DFT results

We ran ωB97X-D3(BJ) on gaseous Si(OH)(OEt)2 (name: diethoxo(hydroxo)silicon) and found that its q_Hirshfeld(Si) is 0.39 e, its Hirshfeld charge on the OH ligand is -0.14 e, its Hirshfeld charge on each ethoxo ligand is -0.13 e, its Hirshfeld spin population ρ_spin(Si) is 0.70, its spin population (Hirshfeld) of the hydroxido ligand is 0.10 and its Hirshfeld spin population on each ethoxo ligand is 0.09.
When gaseous Si(NH2)4⁺ (doublet, cation of: tetraaminosilane) is calculated with ωB97X-D3(BJ), the q_Hirshfeld(Si) is 0.57 e, the lowest Hirshfeld charge on a single amido ligand is 0.01 e, the maximum Hirshfeld group charge q(NH2) of an individual amido ligand is 0.20 e, the Hirshfeld spin population ρ_spin(Si) is 0.02, the Hirshfeld spin population per amido ligand (lowest value) is 0.01 and the max Hirshfeld ρ_spin (one NH2 ligand) is 0.48.
We ran ωB97X-D3(BJ) on gaseous SiH(NHtBu)⁺ (doublet, cation of: (tert-butylamido)hydridosilicon) and found that its q_Hirshfeld(Si) is 0.66 e, its Hirshfeld atomic charge of the terminal H on the Si centre is 0.02 e, its Hirshfeld charge on the tert-butylamido ligand is 0.31 e, its Hirshfeld spin population ρ_spin(Si) is 0.77, its Hirshfeld spin population of the monatomic H ligand on the central Si is 0.13 and its Hirshfeld spin population on the tert-butylamido ligand is 0.10.
When gaseous SiS2⁺ (doublet, cation of: silicon disulfide) is calculated with ωB97X-D3(BJ), the q_Hirshfeld(Si) is 0.61 e, the Hirshfeld q_min(S) is 0.13 e, the maximum S partial atomic charge (Hirshfeld) is 0.26 e, the Hirshfeld spin population ρ_spin(Si) is -0.06, the min. Hirshfeld spin on one S atom is 0.31 and the max. Hirshfeld spin on any one S atom is 0.74.
We ran ωB97X-D3(BJ) on gaseous SiH(OMe) (name: hydrido(methoxo)silicon) and found that its q_Hirshfeld(Si) is 0.25 e, its Hirshfeld atomic charge of the terminal H on the Si centre is -0.12 e and its Hirshfeld charge of the OMe group is -0.13 e.
When gaseous SiMe3(Me-amd) (name: (N,N'-dimethylacetamidinato)trimethylsilane) is calculated with ωB97X-D3(BJ), the q_Hirshfeld(Si) is 0.42 e, the min. Hirshfeld charge per Me ligand is -0.11 e, the highest signed partial charge on one Me ligand (Hirshfeld partitioning) is -0.10 e and the Hirshfeld charge on the N,N'-dimethylacetamidinato ligand is -0.11 e.
When gaseous Si(GeH3)Cl3 (name: trichloro(germyl)silane) is calculated with ωB97X-D3(BJ), the q_Hirshfeld(Si) is 0.26 e, the Hirshfeld charge on the germyl ligand is 0.05 e and the Hirshfeld charge on each Cl atom is -0.10 e.
We ran ωB97X-D3(BJ) on gaseous SiMe2(CF3)⁺ (singlet, cation of: dimethyl(trifluoromethyl)silicon) and found that its q_Hirshfeld(Si) is 0.71 e, its q_Hirshfeld per Me ligand is 0.14 e and its Hirshfeld charge on the CF₃ group is 0.01 e.
We ran ωB97X-D3(BJ) on gaseous SiOCl2 (name: dichlorooxosilicon) and found that its q_Hirshfeld(Si) is 0.53 e, its q_Hirshfeld(O) is -0.45 e and its Hirshfeld charge on each Cl atom is -0.04 e.
When gaseous SiCl2(NEt2)⁻ (singlet, anion of: dichloro(diethylamido)silicon) is calculated with ωB97X-D3(BJ), the q_Hirshfeld(Si) is -0.01 e, the Hirshfeld q_min(Cl) is -0.35 e, the maximum Cl partial atomic charge (Hirshfeld) is -0.31 e and the Hirshfeld fragment charge q(NEt2) is -0.34 e.
When gaseous SiH2(SMe)⁻ (singlet, anion of: dihydrido(methanethiolato)silicon) is calculated with ωB97X-D3(BJ), the q_Hirshfeld(Si) is -0.31 e, the Hirshfeld partial charge of each terminal H ligand at the Si center is -0.15 e and the Hirshfeld charge on the methanethiolato ligand is -0.38 e.
When gaseous SiH4 (name: silane) is calculated with ωB97X-D3(BJ), the q_Hirshfeld(Si) is 0.28 e and the Hirshfeld charge on each H atom is -0.07 e.